When the NbOI2-type TiOI2 monolayer (optimized from a polar starting geometry) is calculated with DFT (LDA) (remark: the same calculation in r2SCAN+rVV10 missed its lab check; rough, as the gap is nearly or fully closed), the polar displacement of the metals along the metal-oxygen chain axis is 0.064 Å.
We ran DFT-PBEsol on the NbOI2-type NbOF2 monolayer (optimized from a polar starting geometry) (remark: the same calculation in r2SCAN+rVV10 missed its lab check; another form is lower than the polar one) and found that its polar displacement of the metals along the metal-oxygen chain axis is 0.085 Å.